formula  system  method  remark  E$_{B}$(Ga 2p3/2) − E$_{B}$(substrate Ga 2p3/2) [eV]
bare GaN(10-10)  surface Ga atom (bonded to 3 N, and to F of the adsorbate; 0.1 Å below the adsorbate-free surface's top heavy atom; Ga-N 1.83 to 1.93 Å, Ga-adsorbate F 1.98 Å) beside intact adsorbed WF6, coverage 1.01 per nm²  PBEsol ΔSCF on r2SCAN+rVV10 geometries  its lab check passed, but had no case like this; partly dissociated, with a bond stretched by over 18%  0.47